ordered GaTe0.5Se0.5 [P-6m2, No. 187], ordered P-6m2 structure with 0% unlike-atom pairs by r²SCANh (remark: doubtful: it includes the strain energy of another functional's geometry) => configurational energy relative to the ordered P-6m2 structure containing 33% unlike pairs 0.473 meV/atom